Si (space group Fd-3m, No. 227), ordered alloy with carbon at a site fraction x = 1/8 on the silicon sublattice, cell formula Si7C, SG P-43m, charge 0, shear plane (111), shear direction [11-2], other σ_ij = 0 by r2SCAN → separation of the neighboring silicon atoms pulled apart most when sheared to 17.5% strain 2.391 Å, separation of the neighboring silicon atoms pulled apart most when sheared to 21% strain 2.411 Å, separation of the neighboring silicon atoms pulled apart most when sheared to 24.5% strain 2.433 Å, separation of the neighboring silicon atoms pulled apart most when sheared to 26.5% strain 2.446 Å, separation of the neighboring silicon atoms pulled apart most when sheared to 28% strain 2.456 Å, separation of the neighboring silicon atoms pulled apart most when sheared to 31.5% strain 2.480 Å